At the HSE06 on r2SCAN geometries level, amorphous SiOCN with 11% H and one added Ir atom (charge q = +1, E<sub>F</sub> − E<sub>VBM</sub> = E<sub>g</sub>/2, mean of the per-cell minimum-energy sites) (remark: not checked against measurements; the glass is a bond-switching model) shows a solution energy referenced to the isolated Ir atom of -2.94 eV.